Computed values

* orthorhombic ordered Ba0.5Sr0.5O [Imma], C2/m-ordered: LDA mass density 5.753 g/cm³, ⟨d_NN⟩ 2.614 Å, unit cell dimension a 7.478 Å, unit cell dimension b 10.59 Å, c-axis length 7.494 Å
* tetragonal KLaSn2O6 [P4/mmm]: GGA-PBEsol mass density 6.339 g/cm³, ⟨d_NN⟩ 2.185 Å, unit cell dimension a 4.048 Å, c-axis length 8.176 Å, average La-site bond length (12 nearest neighbors) 2.744 Å
* MgZn3O4 [Cm], Cm order with 46% unlike pairs: GGA-PBE mass density 4.785 g/cm³, ⟨d_NN⟩ 1.992 Å, unit cell dimension a 10.55 Å, unit cell dimension b 6.575 Å, c-axis length 7.753 Å, conventional unit-cell parameter β 132.8 degrees
* tetragonal Ni2Ga2N [P4/mmm]: GGA-PBEsol mass density 7.393 g/cm³, ⟨d_NN⟩ 2.090 Å, unit cell dimension a 4.101 Å, c-axis length 3.617 Å, average Ga-site bond length (2 nearest neighbors) 2.050 Å
* tetragonal Cs2AuYI6 [P4/mmm]: r²SCAN mass density 4.754 g/cm³, ⟨d_NN⟩ 3.171 Å, unit cell dimension a 5.942 Å, c-axis length 12.99 Å, average Y-site bond length (6 nearest neighbors) 2.975 Å
* Pd3As [I-4]: LDA mass density 11.18 g/cm³, ⟨d_NN⟩ 2.465 Å, unit cell dimension a 9.895 Å, c-axis length 4.782 Å, average As-site bond length (9 nearest neighbors) 2.524 Å; vs measured: density = 10.91 g/cm³ (Fe3P type, X-ray density), a = 9.951, c = 4.817 Å (Ni3P type)
* ReMoSSe3 [P3m1]: rVV10 mass density 7.479 g/cm³, ⟨d_NN⟩ 2.529 Å, unit cell dimension a 3.310 Å, c-axis length 12.90 Å, average Re-site bond length (6 nearest neighbors) 2.567 Å
* rock-salt HgS [Fm-3m]: GGA-PBEsol mass density 9.474 g/cm³, ⟨d_NN⟩ 2.732 Å, unit cell dimension a 5.464 Å, average Hg-site bond length (6 nearest neighbors) 2.732 Å; vs measured: HgS (phase not stated): density = 7.73 g/cm³